Calculated properties

Calculations on the reaction HfCl4 → HfCl2* + Cl* + Cl* (in which further bonds part too) on bare Ta(110) slab (1.23 nm² supercell) with r²SCAN+rVV10 yield a partial charge of the reacting Ta atom at the transition state from Bader analysis of 0.02 e, a partial charge of the reacting Hf atom at the transition state from Bader analysis of 1.29 e and a partial charge of the reacting Cl atom at the transition state from Bader analysis of -0.74 e.

With r²SCAN+rVV10, we obtain for the reaction O-TaCl4* + SiH4 → O-TaHCl3* + SiH3Cl (ligand swap with a co-reactant; following O-H* + TaCl5 → O-TaCl4* + HCl; the grafted Ta is bonded to one O and one OH of the surface) on α-cristobalite SiO2(101) with 4.9 Q3 silanols (single Si-OH) per nm² (1.63 nm² surface cell) a QTAIM (Bader) charge of the reacting Ta atom at the transition state of 2.67 e, a QTAIM (Bader) charge of the reacting Cl atom at the transition state of -0.67 e, a QTAIM (Bader) charge of the reacting Si atom at the transition state of 2.78 e and a QTAIM (Bader) charge of the reacting H atom at the transition state of -0.60 e.

Calculations on the reaction TaCl5 → TaCl4* + Cl* at a full inhibitor layer of butanethiol (bound by BuSH → C4H9S* + ½ H2; 5.9 per nm²), less one molecule per cell, on bare Mo(110) slab (1.54 nm² supercell) with r²SCAN+rVV10 yield a partial charge of the reacting Ta atom at the transition state from Bader analysis of 1.54 e and a partial charge of the reacting Cl atom at the transition state from Bader analysis of -0.60 e.

With r²SCAN+rVV10, we obtain for the reaction C4H9S* + H2O → BuSH + OH* at a full inhibitor layer of butanethiol (bound by BuSH + OH* → C4H9S* + H2O; 3.1 per nm²) on amorphous Ta2O5 with 4.7 OH/nm² (1.27 nm² supercell) (remark: one patch of a glass that a learned potential made; the slab has a lower form) a partial charge of the reacting Ta atom at the transition state from Bader analysis of 2.95 e, a partial charge of the reacting S atom at the transition state from Bader analysis of -0.46 e, a partial charge of the reacting O atom at the transition state from Bader analysis of -1.22 e and a partial charge of the reacting H atom at the transition state from Bader analysis of 0.42 e.

Calculations on the reaction O-H* + Ta(NtBu)(NEt2)3 → O-Ta(NtBu)(NEt2)2* + HNEt2 (first ligand exchange) on amorphous InGaZnO4 with 6.9 OH/nm² (1.16 nm² surface cell) with r²SCAN+rVV10 (remark: crowded by its periodic images; one patch of a glass that a learned potential made) yield a QTAIM (Bader) charge of the reacting Ta atom at the transition state of 2.57 e and a QTAIM (Bader) charge of the reacting N atom at the transition state of -1.20 e.